DFT-r2SCAN predicts that a pair made of an indium-for-zinc substitution and a vacancy on the zinc sublattice in zinc selenide (ZnSe) (q = -1) (remark: such values missed their lab check, which had only other elements) has an initial-state chemical shift of the selenium 3d binding energy for one atom 1.4 Å from the centre of the defect, referenced to the perfect lattice of -0.52 eV, an initial-state EB(defective) − EB(pristine) for Se 3d, averaged over 2 atoms 3.0 Å from the defect center of -1.06 eV, an initial-state EB(defective) − EB(pristine) for Se 3d, averaged over 2 atoms 3.3 Å from the defect center of 0.00 eV, an initial-state EB(defective) − EB(pristine) for Zn 2p, averaged over 2 atoms 3.4 Å from the defect center of -0.36 eV, an initial-state chemical shift of the selenium 3d binding energy for one atom 4.0 Å from the centre of the defect, referenced to the perfect lattice of -1.11 eV and an initial-state EB(defective) − EB(pristine) for Zn 2p, averaged over 2 atoms 4.4 Å from the defect center of -0.52 eV.